First-principles data

Y2AsPO8 (I-4m2)
functional: DFT-PBE
remark: doubtful: it includes the strain energy of another functional's geometry
energy of mixing from YAsO4 and YPO4 in the I41/amd structure: 5.53 meV/atom